Computed values

Compound  System  Functional  Remark  Initial-state Ga 1s core-level shift (CLS) from the mean Ga binding energy in the defect-free film [eV]  Ga 1s binding energy shift in the initial-state approximation, relative to the same atom without the defect [eV]
amorphous In-Ga oxide (In:Ga = 1:5)  Ga atom (bonded to 5 O; 3.52 Å from the defect) at an O vacancy (charge 0; the missing O was bonded to 3 Ga; nearest metals Ga at 1.7 Å, Ga at 2.2 Å, Ga at 2.2 Å, Ga at 3.4 Å and Ga at 3.5 Å)  r²SCAN  not checked against measurements; a learned potential made the glass; includes a lasting rearrangement of the glass; with the core hole its sign may differ  0.46  0.53
amorphous Ga-Zn oxide (Ga:Zn = 5:1)  Ga atom (with a share of the trapped electrons; neighbours O at 1.84, 1.94 and 2.00 Å; nearest metal Ga at 2.46 Å; 1.52 Å from the defect) at an O vacancy (charge 0; the missing O was bonded to 3 Ga; nearest metals Ga at 1.5 Å, Ga at 1.6 Å, Ga at 2.1 Å, Ga at 3.6 Å and Ga at 3.7 Å)  r²SCAN  not checked against measurements; a learned potential made the glass; with the core hole its sign may differ  0.29  0.18
amorphous multicomponent oxide with In, Ga and Zn cations in a mole ratio of 1:4:1  Ga atom (bonded to 5 O; 3.25 Å from the defect) at interstitial H (charge +1; as a hydroxyl; nearest metals Zn at 2.5 Å, Ga at 2.6 Å, In at 2.6 Å, Ga at 2.8 Å and Ga at 2.8 Å)  r²SCAN  not checked against measurements; a learned potential made the glass; includes a lasting rearrangement of the glass; without the cell's charged background, about 0.2 eV higher per unit of positive charge; with the core hole its sign may differ  0.19  0.15
amorphous indium gallium oxide with an atomic In:Ga ratio of 1:2  Ga atom (bonded to 4 O; 3.55 Å from the defect) at an O vacancy (charge 0; the missing O was bonded to 3 Ga; nearest metals Ga at 1.5 Å, In at 2.2 Å, Ga at 2.8 Å, Ga at 2.9 Å and Ga at 3.4 Å)  r²SCAN  not checked against measurements; a learned potential made the glass; with the core hole its sign may differ  0.16  0.02
amorphous gallium zinc oxide with an atomic Ga:Zn ratio of 2:1  Ga atom (bonded to 3 O and 1 H; to 4 O without the defect; 1.69 Å from the defect) at interstitial H (charge -1; as H on metal; nearest metals Zn at 1.7 Å, Ga at 1.7 Å, Ga at 3.2 Å, Ga at 3.3 Å and Ga at 3.4 Å)  r²SCAN  not checked against measurements; a learned potential made the glass; usually not the lowest form at this charge; includes a lasting rearrangement of the glass; without the cell's charged background, about 0.2 eV higher per unit of positive charge; with the core hole its sign may differ  0.44  0.21